CmAg<sub>5</sub> (space group #216) by r2SCAN -> imaginary part of the dielectric constant due to interband transitions at 0.5 eV 115, imaginary part of the dielectric constant due to interband transitions at 0.75 eV 64, imaginary part of the dielectric constant due to interband transitions at 1 eV 33, imaginary part of the dielectric constant due to interband transitions at 1.25 eV 19, imaginary part of the dielectric constant due to interband transitions at 1.5 eV 23, imaginary part of the dielectric constant due to interband transitions at 2 eV 15
Y<sub>5</sub>MgAu<sub>4</sub> (space group #123) by r2SCAN -> imaginary part of the dielectric constant due to interband transitions at 0.5 eV 63, imaginary part of the dielectric constant due to interband transitions at 0.75 eV 45, imaginary part of the dielectric constant due to interband transitions at 1 eV 29, imaginary part of the dielectric constant due to interband transitions at 1.25 eV 15, imaginary part of the dielectric constant due to interband transitions at 1.5 eV 11, imaginary part of the dielectric constant due to interband transitions at 2 eV 8.6
CaMg<sub>2</sub>PtAl<sub>3</sub>Ge<sub>2</sub> (space group #38) by r2SCAN -> imaginary part of the dielectric constant due to interband transitions at 3 eV 21, imaginary part of the dielectric constant due to interband transitions at 5 eV 8.0
TiPdZnIn (space group F-43m) by r2SCAN -> imaginary part of the dielectric constant due to interband transitions at 0.5 eV 7.2, imaginary part of the dielectric constant due to interband transitions at 0.75 eV 18, imaginary part of the dielectric constant due to interband transitions at 1 eV 26, imaginary part of the dielectric constant due to interband transitions at 1.25 eV 33, imaginary part of the dielectric constant due to interband transitions at 1.5 eV 19, imaginary part of the dielectric constant due to interband transitions at 2 eV 13
TbReB<sub>4</sub> (space group #55) by r2SCAN -> imaginary part of the dielectric constant due to interband transitions at 3 eV 13, imaginary part of the dielectric constant due to interband transitions at 5 eV 11
Ba<sub>2</sub>MgPt<sub>4</sub>Sn<sub>3</sub> (space group #115) by r2SCAN -> imaginary part of the dielectric constant due to interband transitions at 3 eV 8.1, imaginary part of the dielectric constant due to interband transitions at 5 eV 6.2
Rh<sub>2</sub>CrGa (space group #139) by r2SCAN -> imaginary part of the dielectric constant due to interband transitions at 3 eV 16, imaginary part of the dielectric constant due to interband transitions at 5 eV 8.9
RbKPb<sub>2</sub>Bi<sub>2</sub> (space group #44) by r²SCAN+rVV10 -> imaginary part of the dielectric constant due to interband transitions at 0.5 eV 8.3, imaginary part of the dielectric constant due to interband transitions at 0.75 eV 13, imaginary part of the dielectric constant due to interband transitions at 1 eV 38, imaginary part of the dielectric constant due to interband transitions at 1.25 eV 66, imaginary part of the dielectric constant due to interband transitions at 1.5 eV 36, imaginary part of the dielectric constant due to interband transitions at 2 eV 13
Y<sub>8</sub>GeAs<sub>4</sub>S<sub>3</sub> (space group #166) by r2SCAN -> imaginary part of the dielectric constant due to interband transitions at 3 eV 8.1, imaginary part of the dielectric constant due to interband transitions at 5 eV 8.2
Hf<sub>4</sub>GaGe<sub>7</sub> (space group #119) by r2SCAN -> imaginary part of the dielectric constant due to interband transitions at 0.5 eV 45, imaginary part of the dielectric constant due to interband transitions at 0.75 eV 42, imaginary part of the dielectric constant due to interband transitions at 1 eV 39, imaginary part of the dielectric constant due to interband transitions at 1.25 eV 36, imaginary part of the dielectric constant due to interband transitions at 1.5 eV 33, imaginary part of the dielectric constant due to interband transitions at 2 eV 28
Ca<sub>3</sub>Ni<sub>7</sub>Sn<sub>2</sub> (space group #166) by r2SCAN -> imaginary part of the dielectric constant due to interband transitions at 3 eV 8.8, imaginary part of the dielectric constant due to interband transitions at 5 eV 5.5
Sc2MgTiN (space group P4/mmm) by r2SCAN -> imaginary part of the dielectric constant due to interband transitions at 0.5 eV 16, imaginary part of the dielectric constant due to interband transitions at 0.75 eV 22, imaginary part of the dielectric constant due to interband transitions at 1 eV 20, imaginary part of the dielectric constant due to interband transitions at 1.25 eV 20, imaginary part of the dielectric constant due to interband transitions at 1.5 eV 18, imaginary part of the dielectric constant due to interband transitions at 2 eV 17
NiPt<sub>6</sub>Si<sub>2</sub> (space group #12) by r2SCAN -> imaginary part of the dielectric constant due to interband transitions at 0.5 eV 72, imaginary part of the dielectric constant due to interband transitions at 0.75 eV 50, imaginary part of the dielectric constant due to interband transitions at 1 eV 44, imaginary part of the dielectric constant due to interband transitions at 1.25 eV 45, imaginary part of the dielectric constant due to interband transitions at 1.5 eV 38, imaginary part of the dielectric constant due to interband transitions at 2 eV 21
Nb3Pd (space group Cmmm) by r2SCAN -> imaginary part of the dielectric constant due to interband transitions at 3 eV 17, imaginary part of the dielectric constant due to interband transitions at 5 eV 15
URh2Si2 (space group I4/mmm) by r2SCAN -> imaginary part of the dielectric constant due to interband transitions at 0.5 eV 20, imaginary part of the dielectric constant due to interband transitions at 0.75 eV 29, imaginary part of the dielectric constant due to interband transitions at 1 eV 54, imaginary part of the dielectric constant due to interband transitions at 1.25 eV 39, imaginary part of the dielectric constant due to interband transitions at 1.5 eV 34, imaginary part of the dielectric constant due to interband transitions at 2 eV 21
quadruple perovskite CeCu3Mn4O12 by r²SCAN+U -> imaginary part of the dielectric constant due to interband transitions at 3 eV 6.2, imaginary part of the dielectric constant due to interband transitions at 5 eV 4.8
SrAg<sub>2</sub>Sn<sub>2</sub> (space group #12) by r2SCAN -> imaginary part of the dielectric constant due to interband transitions at 0.5 eV 21, imaginary part of the dielectric constant due to interband transitions at 0.75 eV 16, imaginary part of the dielectric constant due to interband transitions at 1 eV 10, imaginary part of the dielectric constant due to interband transitions at 1.25 eV 9.1, imaginary part of the dielectric constant due to interband transitions at 1.5 eV 8.1, imaginary part of the dielectric constant due to interband transitions at 2 eV 11
CaRuGe<sub>3</sub> (space group #107) by r2SCAN -> imaginary part of the dielectric constant due to interband transitions at 0.5 eV 70, imaginary part of the dielectric constant due to interband transitions at 0.75 eV 48, imaginary part of the dielectric constant due to interband transitions at 1 eV 26, imaginary part of the dielectric constant due to interband transitions at 1.25 eV 30, imaginary part of the dielectric constant due to interband transitions at 1.5 eV 37, imaginary part of the dielectric constant due to interband transitions at 2 eV 17
WMoNiP<sub>3</sub> (space group #12) by r2SCAN -> imaginary part of the dielectric constant due to interband transitions at 0.5 eV 62, imaginary part of the dielectric constant due to interband transitions at 0.75 eV 42, imaginary part of the dielectric constant due to interband transitions at 1 eV 34, imaginary part of the dielectric constant due to interband transitions at 1.25 eV 28, imaginary part of the dielectric constant due to interband transitions at 1.5 eV 22, imaginary part of the dielectric constant due to interband transitions at 2 eV 22
Ru<sub>5</sub>GaAl<sub>4</sub> (space group #123) by r2SCAN -> imaginary part of the dielectric constant due to interband transitions at 3 eV 12, imaginary part of the dielectric constant due to interband transitions at 5 eV 5.7
Ni<sub>2</sub>AgZn<sub>9</sub> (space group #123) by r2SCAN -> imaginary part of the dielectric constant due to interband transitions at 0.5 eV 47, imaginary part of the dielectric constant due to interband transitions at 0.75 eV 14, imaginary part of the dielectric constant due to interband transitions at 1 eV 9.3, imaginary part of the dielectric constant due to interband transitions at 1.25 eV 7.7, imaginary part of the dielectric constant due to interband transitions at 1.5 eV 15, imaginary part of the dielectric constant due to interband transitions at 2 eV 17
Fe<sub>6</sub>RhPd (space group #65) by r2SCAN -> imaginary part of the dielectric constant due to interband transitions at 3 eV 16, imaginary part of the dielectric constant due to interband transitions at 5 eV 6.1
Mg<sub>2</sub>Zn<sub>7</sub> (space group #166) by r2SCAN -> imaginary part of the dielectric constant due to interband transitions at 3 eV 13, imaginary part of the dielectric constant due to interband transitions at 5 eV 2.1
BaAg<sub>2</sub>Ga<sub>3</sub> (space group #63) by r2SCAN -> imaginary part of the dielectric constant due to interband transitions at 3 eV 14, imaginary part of the dielectric constant due to interband transitions at 5 eV 4.5